DFT results

With r2SCAN+rVV10, we obtain for amorphous Ga29Ge13Se58 (remark: a learned potential made the glass) a ρ of 4.68 g/cm^3. With r2SCAN+rVV10, we obtain for melt-quenched amorphous 46In<sub>2</sub>O<sub>3</sub>·35GeO<sub>2</sub>·19ZnO (remark: a learned potential made the glass) a ρ of 6.233 g/cm^3, a Young's modulus of 102.768 GPa, a mean cationic coordination number ⟨CN⟩ of 5.271, an average distance between bonded atoms of 2.068 angstrom and an energy of formation ΔE<sub>f</sub> of -1.766 eV atom⁻¹. Calculations on melt-quenched amorphous Si<sub>0.88</sub>B<sub>0.12</sub>O<sub>0.204</sub>N<sub>1.157</sub> with r2SCAN+rVV10 (remark: a learned potential made the glass) yield a ρ of 2.893 g/cm^3, a Young's modulus of 224.265 GPa, a mean cationic coordination number ⟨CN⟩ of 3.884, an average distance between bonded atoms of 1.703 angstrom and an energy of formation ΔE<sub>f</sub> of -1.269 eV atom⁻¹. Calculations on amorphous Sn71Ga21In8 oxide with r2SCAN+rVV10 (remark: a learned potential made the glass) yield a ρ of 6.41 g/cm^3. Calculations on a-Fe<sub>66</sub>B<sub>34</sub> with r2SCAN (remark: a learned potential made the glass) yield a ρ of 7.085 g/cm^3, an average number of nearest neighbors per atom of 11.975, an average distance between bonded atoms of 2.388 angstrom and an energy of formation ΔE<sub>f</sub> of -0.053 eV atom⁻¹. Calculations on melt-quenched amorphous 60Al<sub>2</sub>O<sub>3</sub>·40Y<sub>2</sub>O<sub>3</sub> with r2SCAN+rVV10 (remark: a learned potential made the glass) yield a ρ of 4.041 g/cm^3, a Young's modulus of 121.314 GPa, a mean cationic coordination number ⟨CN⟩ of 5.254, an average distance between bonded atoms of 2.054 angstrom and an energy of formation ΔE<sub>f</sub> of -3.489 eV atom⁻¹. Calculations on amorphous Al61P25Si14 oxide with r2SCAN+rVV10 (remark: a learned potential made the glass) yield a ρ of 2.725 g/cm^3, a Young's modulus of 96.230 GPa, a mean cationic coordination number ⟨CN⟩ of 4.248, an average distance between bonded atoms of 1.705 angstrom and an energy of formation ΔE<sub>f</sub> of -2.950 eV atom⁻¹. Calculations on a-Fe<sub>89</sub>Hf<sub>11</sub> with r2SCAN (remark: a learned potential made the glass; some cells are partly ordered) yield a ρ of 8.84 g/cm^3. With r2SCAN+rVV10, we obtain for melt-quenched amorphous 88.3SiO<sub>2</sub>·11.7Y<sub>2</sub>O<sub>3</sub> (remark: a learned potential made the glass) a ρ of 2.880 g/cm^3, a Young's modulus of 70.061 GPa, a mean cationic coordination number ⟨CN⟩ of 4.440, an average distance between bonded atoms of 1.823 angstrom and an energy of formation ΔE<sub>f</sub> of -3.142 eV atom⁻¹. Calculations on melt-quenched amorphous Ge<sub>18</sub>Se<sub>65.6</sub>S<sub>16.4</sub> with a learned potential yield a ρ of 3.658 g/cm^3, an atomic number density ρ<sub>0</sub> of 31.405 atoms/nm³ and an average number of nearest neighbors per atom of 2.362. With r2SCAN+rVV10, we obtain for melt-quenched amorphous Ga<sub>30</sub>As<sub>5</sub>S<sub>65</sub> (remark: a learned potential made the glass) a ρ of 3.19 g/cm^3. With r2SCAN+rVV10, we obtain for melt-quenched amorphous 58.8Y<sub>2</sub>O<sub>3</sub>·9.2Al<sub>2</sub>O<sub>3</sub>·16.8ZrO<sub>2</sub>·15.1HfO<sub>2</sub> (remark: a learned potential made the glass) a ρ of 5.43 g/cm^3.